DFT results

We ran rev-vdW-DF2 on NiF on the mixed nickel/silicon-terminated NiSi (111) surface (remark: this method missed its lab check; a bond is so stretched that an adsorbate may be little more than its pieces; some starts fell apart, so it may be short-lived) and found that its ΔE<sub>f</sub> (vs. Ni(s), HF(g), H<sub>2</sub>(g)) is -1.26 eV.
When dissociative ionization of gas-phase CH<sub>2</sub>FCF<sub>2</sub> by electron impact to give C<sub>2</sub>HF<sub>3</sub>⁺ + H + 2e⁻ (parent molecule: 1,1,2-trifluoroethyl radical) is calculated with PBE0-D3(BJ)//ωB97X-D3(BJ) (remark: not checked against measurements), the thermochemical reaction threshold ΔE(0 K) is 11.64 eV.